TaTiSn2C4 [P3m1, No. 156] was studied in optB86b-vdW, where its near-Fermi-level density of states (DOS, window half-width ≈ 0.2 eV) equals 0.221 states/eV per atom.
Ti2Cu4Ni2B [I4/mmm, No. 139] was studied in r2SCAN, where its near-Fermi-level density of states (DOS, window half-width ≈ 0.2 eV) equals 1.053 states/eV per atom.